DFT results

[HSE12] C4H16B5NO11 [P1], biaxial ε∥ = -1.5%, (001) plane (remark: doubtful): hole effective mass (harmonic mean over directions) = 6.621 m_0